First-principles data

| formula | symmetry | system | functional | remark | relative volume variation [%] |
|---|---|---|---|---|---|
| ordered AlAs0.2Sb0.8 | I-4 | at 0.5 GPa | r²SCAN | - | -0.825 |
| AlBN2 | R3m | at 4.5 GPa | r²SCAN | - | -1.669 |
| ordered CdBr1.5Cl1.5 | C2 | at 1.5 GPa | PBEsol | - | -22.97 |
| Co4CuFeSc2C2 | I4/mmm | at 2 GPa | r²SCAN | - | -0.908 |
| potassium cadmium tin sulfide K2CdSnS4 | I-42m | at 4.5 GPa | r²SCAN | - | -11.85 |
| YHBrI | P6_3mc | at 2 GPa | HSE06+D3 | - | -8.007 |
| Li3PSe4 | Pmn2_1 | at 6 GPa | r²SCAN | doubtful: two programs disagree under PBEsol | -14.28 |
| lanthanum iron zinc oxide La2FeZnO6 | R-3 | at 20 GPa | PBEsol | - | -8.717 |
| ZnCN2 | I-42d | at 4 GPa | HSE06 | - | -6.420 |
| MoHfS3Te | P3m1 | at 4 GPa | r²SCAN+D3(BJ) | - | -7.377 |
| Ga2Al3P5 | R3m | at 4 GPa | r²SCAN | - | -4.024 |
| chalcopyrite GaAgSe2 | - | at 3 GPa | HSE06 | - | -4.760 |
| GaB2NAs2 | P3m1 | at 6 GPa | HSE06 | - | -3.615 |
| SiGe | P3m1 | at 3 GPa | HSE06 | - | -3.219 |
| GeBi2Se4 | R-3m | at 1.5 GPa | r²SCAN+rVV10 | - | -3.461 |
| AlTe | R3m | at 1.5 GPa | r²SCAN+D3(BJ) | - | -5.250 |
| beta-Si3N4 | - | at 3 GPa | r²SCAN | - | -1.148 |
| As4Se3 | R-3m | at 4.5 GPa | r²SCAN+D3(BJ) | - | -9.079 |
| VMoS2Se2 | P3m1 | at 2 GPa | r²SCAN+D3(BJ) | - | -3.914 |
| stannite SnCdCu2S4 | I-42m | at 1.5 GPa | HSE06 | - | -2.126 |
| BaCrNiAs2 | I-4m2 | at 12 GPa | r²SCAN | - | -12.73 |
| CoSi2 | I4/mcm | at 1.5 GPa | r²SCAN | - | -0.758 |
| strontium copper oxide Sr2CuO4 | I4/mmm | at 4 GPa | r²SCAN | - | -3.051 |
| Al3As2Sb | I-4m2 | at 2 GPa | r²SCAN | - | -2.727 |